Simulation summary

[DFT-PBEsol] lone molybdenum adatom on a pseudomorphic Rh monolayer film on Cu(111) (remark: the added element's arrangement is assumed): distance to the nearest Rh atom (at the easiest hop's saddle) = 2.28 Å, height above the clean surface's outermost atom (at the easiest hop's saddle) = 1.87 Å, Bader charge (at the easiest hop's saddle) = 0.73 e, magnitude of its Hirshfeld spin moment (at the easiest hop's saddle) = 0.00 μB
[DFT-PBEsol] Mo adatom on Rh(110) (remark: the adatom is metastable, as it's lower once it enters or rearranges the surface): distance to the nearest Rh atom (at its lowest site) = 2.43 Å, height above the clean surface's outermost atom (at its lowest site) = 1.14 Å, Bader charge (at its lowest site) = 0.70 e, magnitude of its Hirshfeld spin moment (at its lowest site) = 0.00 μB
[r2SCAN+rVV10] Ir monomer on a pseudomorphic Rh monolayer supported on Ir(111) (remark: the program warned about an electronic state; the added element's arrangement is assumed): distance to the nearest Rh atom (at its lowest site) = 2.44 Å, height above the clean surface's outermost atom (at its lowest site) = 1.83 Å, Bader charge (at its lowest site) = -0.14 e, magnitude of its Hirshfeld spin moment (at its lowest site) = 1.57 μB
[DFT-PBEsol] Mo on Ru(0001)-supported pseudomorphic bilayer Rh (one adatom) (remark: the added element's arrangement is assumed): distance to the nearest Rh atom (at its lowest site) = 2.28 Å, height above the clean surface's outermost atom (at its lowest site) = 1.58 Å, Bader charge (at its lowest site) = 0.73 e, magnitude of its Hirshfeld spin moment (at its lowest site) = 0.00 μB, energy in the hcp hollow less that in the fcc hollow = -0.264 eV